GeHf2N8Si2Sn in Pm | MACE-MPA-0 (machine-learned potential) (remark: doubtful: the cell and its end members may not have kept one structure) | mixing enthalpy with respect to Pm Sn3GeSi2N8 and Pm Hf3GeSi2N8 0.357 meV per atom